First-principles data

We ran r2SCAN+U on rhombohedral Ac3CeRb4O8 (space group R-3m) and found that its me* (DOS) is 0.42 m₀, its effective density of states in the conduction band at 300 K is 6.9e+18 cm^-3, its energy difference from the first conduction band to the next with the same spin is 0.06 eV, its ΔE from CBM to opposite-spin CBM is 0.01 eV, its m*_DOS,h is 15 m₀ and its Nv at 300 K is 1.5e+21 cm^-3.